DFT results

Pt2S2Se4Ti in P3m1 | HSEsol | calculated band gap: 0.34 eV
BiGeScTe4, ultrathin sheet, +1% biaxial strain in its plane | hybrid DFT (HSE06) | mean nearest-neighbor separation: 2.962 Å | thickness between the outermost atoms: 10.52 Å | shortest center-to-vertex distance in the Te coordination polyhedron: 2.858 Å | longest Te bond length in the first coordination shell: 3.260 Å